DFT results

Formula; Symmetry; Case; Functional; Remark; Film resistivity ρ at t = 5 nm, T = 295 K [micro-ohm cm]; Film resistivity ρ at t = 10 nm, T = 295 K [micro-ohm cm]; Film resistivity ρ at t = 20 nm, T = 295 K [micro-ohm cm]
Lu2Ni2Al; Immm; (110)-oriented single crystal, current direction [1-11], completely diffuse boundary scattering at the surfaces; r²SCAN + a Boltzmann size-effect model; "not checked against measurements; its bulk resistivity comes from a calculation that missed its lab check"; 43.4; 34.7; 30.1